We ran PBEsol on a P atom occupying a Se lattice site (PSe) in a sheet of FeSe (P doping level: 5.56%) (remark: doubtful) and found that its height between the outermost atoms is 2.789 Å, its mean distance from the doped site to its 4 nearest neighbours is 2.172 Å and its change in area per atom is -0.242 %.
When a sheet of Hf2I3P3 (Pm) (2 layers thick) is calculated with PBE+D3(BJ), the height between the outermost atoms is 15.68 Å.
When a neutral missing Mo atom (VMo) in a sheet of MoSe2 (periodic cell with 36 atoms) is calculated with PBEsol, the height between the outermost atoms is 3.334 Å, the mean outward shift of the defect site's first shell of neighbours is -0.064 Å and the largest shift of a host atom is 0.065 Å.
When a neutral missing Hf atom (VHf) in a sheet of HfSe6TiZr (periodic cell with 36 atoms) is calculated with PBE, the height between the outermost atoms is 3.168 Å, the mean outward shift of the defect site's first shell of neighbours is -0.005 Å and the largest shift of a host atom is 0.104 Å.